DFT results

rock-salt YBi(001) (Fm-3m, No. 225) (6.3 Å film) was studied in revPBE, where its work function Φ equals 3.84 eV.
Within DFT-PBEsol, a neutral interstitial Cu atom in La2Y2Lu2O9 (P3m1, No. 156) (45-atom cell) (remark: doubtful) is found to have a total spin magnetic moment of the cell of 0.267 μB and a largest atomic spin magnetic moment of 0.080 μB.